First-principles data

Formula & Space group & Method & Remark & Result \\
\hline
Y6AuSe5 & C2/m & DFT-r2SCAN & - & interband ε2 (3 eV) 3.7; interband ε2 (5 eV) 5.8 \\
quadruple perovskite TmCu3Mn4O12 & Im-3 & r2SCAN+U & - & reflectance (450 nm) 28 %; reflectance (550 nm) 23 %; reflectance (633 nm) 25 %; reflectance (650 nm) 25 % \\
Y$_{3}$Pd$_{12}$Ga & P4/mmm & DFT-r2SCAN & - & unscreened plasma energy of free electrons 3.60 eV; least unscreened plasma energy over polarisations 3.08 eV; lowest plasmon 9.55 eV; sunlight absorbed by an opaque piece 47 %; daylight through a 10 nm film 19 %; width of hyperbolic range 0.00 eV \\
K$_{3}$Y$_{2}$PuO$_{6}$ & C2/m & DFT-r2SCAN & - & hole mass (at 3° from a) 49 m_e \\
V$_{3}$Au & Cmmm & DFT-r2SCAN & - & interband ε2 (3 eV) 22; interband ε2 (5 eV) 7.4 \\
Hf2CBi & P63/mmc & DFT-r2SCAN & - & interband ε2 (0.5 eV) 38; interband ε2 (0.75 eV) 34; interband ε2 (1 eV) 25; interband ε2 (1.25 eV) 23; interband ε2 (1.5 eV) 22; interband ε2 (2 eV) 15 \\
VPd5Pt6 & Immm & DFT-r2SCAN & - & magnetic moment 0.01 μB per atom \\
CaYIr2Al & Imm2 & DFT-r2SCAN & - & mean Bader charge (Ca) 1.34 e; mean Bader charge (Y) 1.68 e; mean Bader charge (Ir) -2.32 e; mean Bader charge (Al) 1.62 e \\
Sr2Bi2S5 & P-3m1 & r2SCAN+rVV10 shifted to the HSE06 gap & - & refractive index at 589 nm (across c) 3.22; refractive index at 589 nm (along c) 2.92 \\
K2Ba2US6 & C2/m & r2SCAN+rVV10 shifted to the HSE06 gap & - & computed onset above band gap 0.37 eV; onset of direct absorption at 10 per μm 2.84 eV; direct absorption at 589 nm 0.00 per μm; efficiency of an ideal solar cell 0.5 μm thick by direct absorption 7.5 % \\
Bi$_{2}$MgO$_{5}$ & Cmcm & DFT-r2SCAN & metallic, and in good metals electrons carry most of the heat & bulk over shear modulus 2.63; longitudinal sound speed 4.77 km/s; transverse sound speed 2.40 km/s; mean sound speed 2.69 km/s; Debye temperature 321 K; minimum lattice thermal conductivity 0.86 W/(m K) \\
TiMn$_{4}$Sn & F-43m & DFT-r2SCAN & - & field gradient Vzz (Ti) -1.46 ×10²¹ V/m²; field gradient's asymmetry (Ti) 0.00; quadrupole coupling size (Ti) 8.70 MHz; highest NQR line (Ti) 1.87 MHz; field gradient Vzz (Mn) -5.12 ×10²¹ V/m²; field gradient's asymmetry (Mn) 0.52 \\